First-principles data

At the r2SCAN-D4/SMD//B3LYP-D4 level, the oxidation of GeH3-SiH3 (cluster model of SiGe) at the Ge-Si bond by CH₃CO₃H in the presence of HF in water (3 further explicit waters, etchant at 1 mol/L, its parts already together, one-step oxidation) (remark: this method missed its lab check) shows a free energy of the pre-reaction complex with respect to the isolated reactants at 25 °C of 28.1 kJ/mol, a free-energy barrier relative to infinitely separated reactants, Ge-O forms, Si-O forms, Ge-Si breaks, O-O breaks, H transfer, 25 °C of 74.6 kJ/mol and a ΔG of the product complex vs. separated reactants (25 °C) of -398.4 kJ/mol.
At the RPBE-D3//r2SCAN+rVV10 level, MoO2Cl2 on fluorinated m-ZrO2(001) (7.5 bridging F/nm²) (coverage 0.93 per nm², intact) (remark: not checked against measurements) shows an adsorption energy E_ads (negative = exothermic) of -1.49 eV.
At the HSE06//r2SCAN+rVV10 level, the reaction O(surface) + Cl2(g) → 2 Cl(surface) + 1/2 O2(g) on initially bare m-WO3(001) after substitution of 5.5 O/nm² by 2 Cl per O removed (1.08 nm² cell) (remark: not checked against measurements; a rebuilt layer, which a real surface needn't reach) shows a mean energy of reaction for building up this coverage from zero of 0.90 eV.
According to r2SCAN+rVV10, the reaction H2O → OH* + H* (dissociative adsorption) on bare monoclinic HfO2(-111) (1.31 nm² cell) has a ΔE_ZPE for the forward barrier from the adsorbed state of -0.07 eV, a ZPE contribution to the barrier height measured from the separated reactants of -0.01 eV, a zero-point energy correction to the adsorption energy before reaction of 0.07 eV and a zero-point correction to the energy of reaction, from isolated reactants to the product of 0.07 eV.
At the r2SCAN+rVV10 level, the phosphorus interstitial in tetragonal GaAlSb2 (No. 115) (an ordered alloy) shows a nearest-neighbour P–Ga distance, charge state +1 of 2.28 Å, a nearest-neighbour P–Ga distance, charge state 0 of 2.35 Å and a nearest-neighbour P–Ga distance, charge state -1 of 2.31 Å.
According to r2SCAN with half a core hole, an O atom (neighbours In at 2.07 Å (which has 5 O), In at 2.09 Å (6 O), In at 2.12 Å (6 O)) in In-Ga-Zn oxide (amorphous, 1:2:1 metal atomic ratio) (defect-free, quenched sample 6, 1 eV broadening, energy scale calibrated to ZnO's measured peak) (remark: such values missed their lab check; a learned potential made the glass) has an O K-edge XANES onset energy at σ = 0.25 Mb of 531.37 eV, an intensity-weighted mean energy of the O K-edge absorption (528–548 eV) of 538.51 eV, an energy of the 1st of 2 peaks in the oxygen K-edge X-ray absorption spectrum of 533.3 eV and an O K-edge XAS peak position (peak 2 of 2) of 539.8 eV.
According to r2SCAN meta-GGA, an O atom (bonded to 4 In; 2.77 Å from the defect) at interstitial H (charge -1; as H on metal; nearest metals In at 1.7 Å, In at 2.2 Å, In at 2.6 Å, In at 2.8 Å and In at 2.9 Å) in In2O3 in the amorphous phase (remark: such values missed their lab check; a learned potential made the glass; usually not the lowest form at this charge) has a C_Q(¹⁷O) of -1.75 MHz and a η_Q of 0.21.
According to BEEF-vdW on rev-vdW-DF2 geometries, an ordered monolayer of the thiol C2H6S (R-SH → RS* + ½ H2, R = ethyl) on bare Al(111) (4.15 molecules per nm², 2 per cell) (remark: not checked against measurements) has a work function of the bare surface of 4.27 eV.
According to G0W0@ωB97X-D3(BJ)//ωB97X-D3(BJ), gaseous EtPO3H2 (name: ethylphosphonic acid) has an ionisation energy of occupied level 13, counted from the highest, degenerate levels grouped of 18.7 eV.
According to HSE06 hybrid DFT, a gallium–nitrogen defect pair (Ga_Hf–N_O) in HfZrO4 (No. 7) (polar orthorhombic phase, Hf and Zr in alternate (001) planes, charge +3, spin 1/2, on the O site with 1 Hf and 2 Zr at a mean 2.11 Å, about C1 symmetry, nucleus: O with 1 N at 1.30 Å, 1 Zr at 2.20 Å and 1 Hf at 2.42 Å, 1.3 Å from the atom with the most spin) has a principal component of A(¹⁷O) with the smallest absolute value of 16.4 MHz, a ¹⁷O HFC principal value A_ii (second largest in magnitude) of 18.6 MHz, a largest-magnitude principal value of the ¹⁷O hyperfine tensor of -123 MHz and a core-polarisation term of the isotropic ¹⁷O HFCC of 37.6 MHz.
At the r2SCAN meta-GGA level, cubic ZnS (F-43m) with Al at 3.12% of the Zn positions and a dopant density of 8.0 × 10²⁰ /cm³ (periodic array of neutral dopants, at the undoped r2SCAN lattice, no spin-orbit coupling) (remark: not checked against measurements) shows an impurity scattering potential for electrons (rms matrix element times cell volume) at q = 0.58 Å⁻¹ and 1.17 eV from the conduction band edge of 15 eV Å³.
According to r2SCAN with HSE06 band edges, a silver atom occupying an aluminum lattice site in zincblende AlP (No. 216) (remark: less sure for a partly filled d or f shell; may be too deep) has a (+/0) defect level above the top of the valence band of 0.36 eV and a (+/0) defect level below the bottom of the conduction band of 1.92 eV.
At the DD-r2SCAN level, Ni on La's site in hexagonal La2O3 (P-3m1) (net spin 6 μB at charge +3 and 5 μB at charge +2) (remark: the same atoms are lower as another defect; the spin is unsure; such values missed their lab check) shows a photon energy of vertical emission on electron capture at charge +3, if radiative of 3.89 eV.
According to r2SCAN on r2SCAN+rVV10 geometries, reacted Si2Cl6 (split into Cl4Si2 (on Al and N) and 2 × Cl (on Al)) on bare AlN(10-10) (coverage 1.08 per nm²) (remark: other products may be lower) has a change in the vacuum energy level from the adsorbate-free to the adsorbate-covered surface of 0.31 eV.
At the RPBE on r2SCAN geometries level, an additional palladium atom in the amorphous Ru80P20 matrix (relaxed from the largest voids, mean over sites) (remark: not checked against measurements; a learned potential made the glass) shows an E_sol vs. bulk Pd of 0.89 eV.
According to HSE06 on r2SCAN geometries, an O atom (bonded to 3 Ga; 3.59 Å from the defect) (the lower in coupling of 2 such) at interstitial H (charge -1; as a hydroxyl; nearest metals Ga at 2.4 Å, Ga at 2.5 Å, Ga at 2.7 Å, Ga at 2.9 Å and Ga at 3.2 Å) in Ga2O3 in the amorphous phase (remark: such values missed their lab check; a learned potential made the glass; metals trap two of the electrons; includes a lasting rearrangement of the glass) has a C_Q(¹⁷O) of -5.25 MHz.
According to rev-vdW-DF2, CH2OH on CO/Ir(111) at a precoverage of 3.9 CO/nm² (1.03 nm² cell) has a net atoms-in-molecules (AIM) charge of the adsorbate of -0.07 e, an adsorbate-induced work function change of -0.40 eV and a highest adsorbate normal-mode frequency (harmonic approximation) of 3560 cm-1.
At the optB86b-vdW on r2SCAN geometries level, Mg migration by the vacancy mechanism in TaB2 (P6/mmm) (on Ta's site, paired with a vacancy of Ta) (remark: not checked against measurements; a structure wasn't relaxed in its final electronic state; activation energies built on it missed their lab check) shows an in-plane migration barrier, (001) plane of 6.38 eV, an upper bound on the migration barrier for three-dimensional diffusion of 8.55 eV and a maximum saddle-point energy of the dopant-moving jumps, with the lowest dopant–vacancy pair as zero of 2.88 eV.
According to HSE06 ΔSCF on r2SCAN geometries, an O atom (of a hydroxyl; neighbours Ga at 1.88 Å (which has 4 O), Zn at 1.99 Å (4 O); H at 0.985 Å; 0.99 Å from the defect) at interstitial H (charge -1; as a hydroxyl; nearest metals Zn at 2.4 Å, Ga at 2.5 Å, Ga at 2.6 Å, Zn at 2.6 Å and Ga at 2.9 Å) in amorphous Ga-Zn-O with Ga:Zn = 1:1 (remark: a learned potential made the glass; metals trap two of the electrons; without the cell's charged background, about 0.2 eV higher per unit of positive charge) has an O 1s core-level shift (CLS) from the mean O binding energy in the pristine film of 1.01 eV.
According to r2SCAN+rVV10, vacancy-compensated Sc-doped HfO2 in the antipolar Pbca structure, 12.5% Sc on cation sites, 3.12% V_O on O sites (clamped to the polar phase's (111) plane at -2% biaxial strain, in its own lowest orientation, one quasi-random Hf28Sc4O62 cell) (remark: not checked against measurements) has a calculated energy band gap (counting any defect levels) of 4.32 eV.
According to r2SCAN meta-GGA, an O atom (bonded to 2 Ga and 1 Zn; 3.48 Å from the defect) at an O vacancy (charge 0; the missing O was bonded to 3 Ga and 1 Zn; nearest metals Ga at 1.6 Å, Ga at 1.8 Å, Ga at 2.1 Å, Zn at 2.7 Å and Ga at 3.5 Å) in amorphous Ga-Zn-O with Ga:Zn = 5:1 (remark: not checked against measurements; a learned potential made the glass; with the core hole its sign may differ) has an O 1s binding energy shift in the initial-state approximation, relative to the O mean in the pristine film of -0.19 eV and an initial-state oxygen 1s core-electron binding energy minus that of the same atom without the defect of 0.28 eV.
At the PBE0-D3(BJ) on r2SCAN+rVV10 geometries level, the reaction Hf-O + HCl → Hf-Cl + H-O of one molecule with one Hf-O bond in HfAl2O5 glass (at one 2.27 Å bond picked as typical, with the attacked Hf bonded to 7 O, and the leaving O to 3 Al and 1 Hf at angles of 79°, 100° and 125° to the bond) (remark: a learned potential made the glass; the molecule falls apart with no barrier) shows a calculated Γ–Γ gap of the periodic cell in the product configuration of 6.50 eV.
At the HSE06 on r2SCAN geometries level, an O atom (bonded to 2 In and 2 Zn; 3.98 Å from the defect) at an O vacancy (charge +2; the missing O was bonded to 1 In, 1 Ga and 2 Zn; nearest metals Zn at 2.1 Å, Zn at 2.3 Å, Ga at 2.3 Å, In at 2.6 Å and Ga at 2.9 Å) in In-Ga-Zn oxide (amorphous, 1:1:4 metal atomic ratio) (remark: such values missed their lab check; a learned potential made the glass) shows a C_Q(¹⁷O) of 2.75 MHz.
At the r2SCAN meta-GGA level, the manganese interstitial in cubic MgZn7Se8 (No. 216) (an ordered alloy) (remark: a lower state may be missing) shows an unpaired electron count at charge +2 of 5, an unpaired electron count at charge +1 of 4, a Mn site-projected magnetic moment inside the PAW augmentation sphere, defect charge +2 of 4.24 μB and a Mn site-projected magnetic moment inside the PAW augmentation sphere, defect charge +1 of 3.84 μB.